Computed values

pristine rutile SnO2(110), top Sn atom (originally bonded to 5 O) carrying 1 OCH3 (the surface has 1 H on its O atoms), 1.29 nm² cell
functional: r²SCAN+rVV10
remark: sensitive to the slab's thickness
Sn Bader charge: 2.59 e
total Bader charge on the ligands: -0.63 e
Δz(Sn), outward positive: 0.19 Å
shortest bond distance from the Sn atom to the surface: 2.08 Å
number of bonds anchoring the tin atom to the surface that remain: 5